DFT results

Formula & Space group & Theory & Remark & Energy of mixing from Au2Ag3 and Cu2Ag3 in the Immm structure [meV/atom] \\
\hline
Cu3AuAg6 & C2 & GAM & doubtful: it includes the strain energy of another functional's geometry & 2.433 \\